First-principles data

compound	symmetry	case	theory	result
monoclinic InGaAl₂AsP₂Sb	Pm	-	MS2	CBM effective mass 0.18 mₑ
monoclinic In₄S₃Se₃	P2/m	-	PW91	calculated lowest direct bandgap 0.457 eV
monoclinic WMo₃Te₈	Pm	-	PBE+rVV10L	electronic DOS in a window of about ±0.4 eV centered on the Fermi energy 0.341 states/eV per atom
tetragonal LaOBiS₂	-	under uniaxial strain of +1.5% in the [110] direction	PBE+D3(BJ)	lowest optical phonon frequency at Γ (imaginary shown as negative) -72.07 cm-1